Compound & Symmetry & System & Method & Remark & Substitution energy [eV] \\
\hline
alpha-tin & #227 & point defect P$_{\mathrm{Sn}}$, 1/32 substitution & DFT-PBEsol & doubtful & 0.53 \\
SnSi$_3$ & #11 & point defect Bi$_{\mathrm{Sn}}$, 1/8 substitution & DFT-PBE & doubtful: it includes the strain energy of another functional's geometry & 0.83 \\
Zn$_{17}$La$_2$ & #166 & point defect Hf$_{\mathrm{La}}$, 1/4 substitution & PET-MAD-S 1.6 (machine-learned potential) & - & 1.78 \\
Mo$_2$SSe$_3$ & #187 & point defect Cl$_{\mathrm{S}}$, 1/6 substitution & SevenNet-l3i5+D3(BJ) (machine-learned potential) & - & 0.29 \\
AlGaInN$_3$ & #44 & point defect Cd$_{\mathrm{In}}$, 1/5 substitution & DFT-PBEsol & - & 2.12 \\
6H-zinc sulfide & - & point defect Cu$_{\mathrm{Zn}}$ (site 2 of 3), 1/18 substitution & PBE+D3(BJ) & doubtful: it includes the strain energy of another functional's geometry & 1.97 \\
C15b Ni$_5$Hf & - & point defect Pt$_{\mathrm{Ni}}$ (16-fold site), 1/20 substitution & PET-OMat-S (machine-learned potential) & - & -1.03 \\
AlNi$_4$La & #187 & point defect Sn$_{\mathrm{Al}}$, 1/6 substitution & PET-MAD-S 1.6 (machine-learned potential) & - & 0.76 \\
Mg$_2$Li & #164 & point defect Pb$_{\mathrm{Mg}}$ (next to 12 Mg), 1/16 substitution & DFT-PBE & doubtful & -0.29 \\
2H-MoS2 & P63/mmc & Nb substituting for Mo, under +1.5% of biaxial strain in the (0001) plane, 1 in 8 & PBE+D3(BJ) & - & -0.64 \\
Zr3TaC4 & Pm-3m & Hf substituting for Zr, 1 in 12 & DFT-PBEsol & - & -0.15 \\
TiSiC$_2$ & #160 & point defect P$_{\mathrm{C}}$ (next to 1 Si and 3 Ti), 1/14 substitution & PET-OMat-S (machine-learned potential) & - & 0.16 \\
SnMg$_2$SiO$_6$ & #146 & point defect Ga$_{\mathrm{Si}}$, 1/4 substitution & DFT-PBEsol & - & 4.76 \\
Ge9Si5 & Cm & In substituting for Si (site 2 of 5), 1 in 15 & DFT-PBE & doubtful: it includes the strain energy of another functional's geometry & 0.64 \\
SiSn & Cm & In substituting for Si (site 5 of 5), 1 in 15 & DFT-PBE & doubtful & 0.28 \\
WMo3Se2Te6 & Imm2 & P substituting for Se, 1 in 4 & PET-OMat-S (machine-learned potential) & doubtful: it includes the strain energy of another functional's geometry & 0.94 \\
CsCl-type ZnLa & #221 & point defect In$_{\mathrm{Zn}}$, 1/16 substitution & DFT-r2SCAN & - & -0.50 \\
Zr$_2$CN & #166 & point defect Hf$_{\mathrm{Zr}}$, 1/14 substitution & DFT-PBEsol & - & -0.14 \\
SnTe2 & Pa-3 & As substituting for Te, 1 in 16 & PET-OMat-S (machine-learned potential) & - & 0.38 \\
Al$_3$In$_2$P$_4$As & #8 & point defect Hf$_{\mathrm{In}}$, 1/6 substitution & DFT (LDA) & doubtful: it includes the strain energy of another functional's geometry & 0.52 \\
Al$_4$Sr & #139 & point defect Y$_{\mathrm{Sr}}$, 1/5 substitution & DFT-PBEsol & - & 0.18 \\
W2MoSi6 & Immm & Ge substituting for Si (next to 1 Mo, 5 Si and 4 W), 1 in 18 & DFT-PBE & - & 0.75 \\
Ge$_3$Si$_3$N$_8$ & #6 & point defect Al$_{\mathrm{Si}}$ (site 2 of 3), 1/6 substitution & SevenNet-l3i5 (machine-learned potential) & - & 1.03 \\
LiNaGeTeO$_6$ & #146 & point defect In$_{\mathrm{Ge}}$, 1/4 substitution & DFT-PBEsol & - & 2.86 \\